DFT results

* Si dangling bond (backed by two Si and one Ge) with added F near the interface of SiO2 on Si0.75Ge0.25(110) strained to Si, 0.9 Å deep in Si<sub>0.75</sub>Ge<sub>0.25</sub>, measured from interface 2: HSE06 hybrid DFT (remark: one site in one model; the site was built around H, so may be tight; a lower structure may be missing; not checked against measurements) binding energy (positive if bound) relative to interstitial F 9.5 Å into the Si0.75Ge0.25 (Fermi level at the VBM of Si0.75Ge0.25) 2.39 eV, binding energy (positive if bound) relative to interstitial F 9.5 Å into the Si0.75Ge0.25 (Fermi level at mid-gap of Si0.75Ge0.25) 2.84 eV, binding energy (positive if bound) relative to interstitial F 9.5 Å into the Si0.75Ge0.25 (Fermi level at the CBM of Si0.75Ge0.25) 2.58 eV